Computed values

bare Cu(111) surface, F atom (bonded to Sn, and to 2 Cu of the surface) of intact adsorbed SnF4, surface coverage 1.14 nm⁻²
functional: r2SCAN+rVV10
remark: partly dissociated, with a bond stretched by over 18%
bond length d(F-Sn): 2.21 Å
minimum adsorbate–substrate bond length d(F–Cu): 2.22 Å
length of the longest bond from fluorine to surface copper: 2.26 Å
vertical position with respect to the top non-H surface atom prior to adsorption: 1.7 Å